DFT results

Formula	Space group	Functional	Result
BaTiRuO<sub>6</sub>	P-31c	HSE06 hybrid DFT	largest spin moment on one atom 1.587 μB
PtAg<sub>3</sub>	I4/mmm	r2SCAN+SOC	energy of formation 0.01 eV/atom